Computed values

Compound  System  Theory  Remark  Change in the ideal tensile strength from the clean boundary's [%]
interstitial O at the Σ5 (210)[001] symmetric tilt grain boundary in fcc Cu  uniaxial tensile strain along the GB normal at 0 K with fixed transverse dimensions, one oxygen atom per 0.14 nm² of GB, bicrystal of 30 sites, 3.6 Å wide at its narrowest, 12 Å between GBs  RPBE  not checked against measurements; less sure, as a step didn't converge; the boundary with O gave way in part first, so it may depend much on the loading steps  -28.4
Sn substituting for Au at the Σ9 (221)[1-10] symmetric tilt grain boundary in fcc Au  one Sn atom per 0.51 nm² of boundary, pulled along its normal at 0 K with the lateral lattice held, 76-site bicrystal 5.8 Å across at its narrowest with boundaries 13 Å apart  DFT (PBEsol)  not checked against measurements  -27.0
Σ7 (321)[1̄11] symmetric tilt boundary in fcc Al doped substitutionally with Pb  uniaxial tensile strain along the GB normal at 0 K with fixed transverse dimensions, one lead atom per 0.30 nm² of GB, bicrystal of 52 sites, 4.9 Å wide at its narrowest, 14 Å between GBs  DFT (PBEsol)  not checked against measurements; the boundary with Pb rearranged before its highest stress  -20.8